Computed values

Compound; Symmetry; Method; Result
MoH5C9O3F3; P1; r2SCAN+rVV10; "m*_DOS (electrons) 15 m_0; effective density of states in the conduction band at 300 K 1.5e+21 per cm³; energy distance from the lowest conduction band to the next 0.25 eV; m_h* 40 m_0; m_h* (DOS) 18 m_0; effective density of states in the valence band at 300 K 2e+21 per cm³"
CoK3Cl5; I4/mcm; r2SCAN+U+rVV10; ΔE to next VB (same spin) 0.05 eV